Simulation summary

1. low-cristobalite SiO2(101) carrying 4.9 single (Q³) SiOH groups per 100 Å², reaction O-H* + Ta(NtBu)(NEtMe)3 → O-Ta(NtBu)(NEtMe)2* + HNEtMe (first ligand exchange), 1.63 nm² cell: RPBE//r²SCAN+rVV10 (remark: not checked against measurements) pre-reaction adsorption energy (negative = energetically favorable) 0.19 eV, ΔE from infinitely separated reactants to infinitely separated products -0.82 eV, energy of the separated products relative to the separated reactants for the best site identified -0.91 eV, reaction energy from isolated reactants to adsorbed products (before desorption) 0.17 eV, desorption energy of the gaseous byproduct -0.99 eV
2. uncovered monoclinic WO3 (001), ligand transfer O* + SO2Cl2 → O-SO2Cl* + Cl*, which hands Cl to a top W atom (originally bonded to 5 O), 1.08 nm² cell: r²SCAN+rVV10 (remark: not checked against measurements) adsorption energy of the reactant in the initial state, negative when bound -0.82 eV, reaction energy referenced to the separated reactants -1.22 eV
3. clean Y2O3(111) surface of the bixbyite phase, ligand transfer O* + CF4 → O-CF3* + F*, which hands F to a top Y atom (originally bonded to 5 O), 1.94 nm² cell: ωB97M-V//r²SCAN+rVV10 (remark: not checked against measurements) adsorption energy of the reactant in the initial state, negative when bound -0.40 eV
4. (111) surface of silicon with every outermost atom terminated by a single hydrogen atom, etch step (*Si)3Si(OCH3) + HCl(g) → (*Si)2SiCl(OCH3) + *SiH (HCl breaking the Si-Si back bond), 1.15 nm² cell: r²SCAN+rVV10 (remark: not checked against measurements) energy of adsorption before reaction (negative = favourable) -0.35 eV, ΔE_rxn from isolated reactants to product -0.14 eV
5. LaCl3(10-10), ligand transfer Cl* + Hhfac → hfac* + HCl, which hands hfac to a top La atom (originally bonded to 8 Cl), 1.96 nm² cell: RPBE//r²SCAN+rVV10 (remark: not checked against measurements) adsorption energy of the reactant in the initial state, negative when bound 0.26 eV, ΔEr from isolated reactants to desorbed products 0.35 eV, reaction energy from the separated reactants to the adsorbed products, before desorption 0.42 eV, desorption energy of the product molecule -0.07 eV
6. α-AlF3(01-12) + 1 AlF3, ligand transfer F* + AlCl(CH3)2 → Cl* + AlF(CH3)2, which hands Cl to the added Al atom (originally bonded to 5 F; already with 2 Cl in place of as many F), 1.92 nm² cell: rev-vdW-DF2//r²SCAN+rVV10 (remark: not checked against measurements) adsorption energy of the reactant in the initial state, negative when bound -2.00 eV, ΔEr from isolated reactants to desorbed products 0.18 eV
7. hydroxylated Al2O3(0001) of the α phase, with 15.3 bridging OH groups per nm², reaction O-TiCl3* + H2O → O-TiCl2(OH)* + HCl (co-reactant's ligand exchange; following O-H* + TiCl4 → O-TiCl3* + HCl; the grafted Ti is bonded to one O and two OH of the surface), 1.37 nm² cell: HSE06-D3(BJ)//r²SCAN+rVV10 (remark: not checked against measurements) pre-reaction adsorption energy (negative = energetically favorable) -0.75 eV, ΔE from infinitely separated reactants to infinitely separated products 0.29 eV, reaction energy from isolated reactants to adsorbed products (before desorption) -0.32 eV, desorption energy of the gaseous byproduct 0.61 eV
8. clean GaAs(001)-c(4×4)β surface, reaction NH3(g) → NH2* + H* (dissociative adsorption) at the two atoms of one dimer (bare As and bare As), the dimer is the middle one of its block, 1.28 nm² cell: RPBE//r²SCAN+rVV10 (remark: not checked against measurements) ΔE_ads before reaction (negative if bound) 0.02 eV
9. Si0.5Ge0.5(100)-(2×1), with one Cl on each dimer atom, etch step Cl2(g) → Cl (held as an anion, near the surface but with no covalent bond to it) + Cl (on the site's neighbour Ge and the site's own Si), with the surface's Ge-Si (the named bond) parted (the first reaction of Cl2 near the Si-Ge dimer bond of (*Ge)2(*GeCl)SiCl), near the site: one Ge that starts bonded to Cl at 2.16, Si at 2.40, Si at 2.41 and Si at 2.46 Å, 1.22 nm² cell: RPBE//r²SCAN+rVV10 (remark: not checked against measurements; one random arrangement of the alloy) energy of adsorption before reaction (negative = favourable) 0.10 eV, ΔE_rxn from isolated reactants to product 0.75 eV
10. bare monoclinic ZrO2(-111), reaction GaMe3 → GaMe2* + Me* (dissociative adsorption), 1.33 nm² cell: HSE06-D3(BJ)//r²SCAN+rVV10 (remark: not checked against measurements) pre-reaction adsorption energy (negative = energetically favorable) -1.71 eV, reaction energy ΔEr with respect to the isolated reactants -1.31 eV
11. NiCl2 (10-14) surface, ligand transfer Cl* + Hdmae → dmae* + HCl (dmae = 2-dimethylaminoethoxide), which hands dmae to a top Ni atom (originally bonded to 5 Cl), 1.44 nm² cell: r²SCAN+rVV10 (remark: not checked against measurements) adsorption energy of the reactant in the initial state, negative when bound -1.59 eV, reaction energy from the separated reactants to the adsorbed products, before desorption -0.72 eV, overall reaction energy for the lowest-energy surface structure found, separated reactants to separated products -0.74 eV
12. chlorine-passivated germanium (001) surface with 2×1 periodicity, reaction SiH2Cl2(g) + Cl* → H* + SiHCl3(g) (exchange with a surface group; the two bonds swap partners) at a surface Ge atom, 2.56 nm² cell: HSE06-D3(BJ)//r²SCAN+rVV10 (remark: not checked against measurements) ΔE_ads before reaction (negative if bound) -0.32 eV, reaction energy after desorption of the gaseous product, relative to the separated reactants -0.26 eV, reaction energy from separated reactants to adsorbed products, before desorption -0.51 eV, desorption energy E_des (gaseous product) 0.25 eV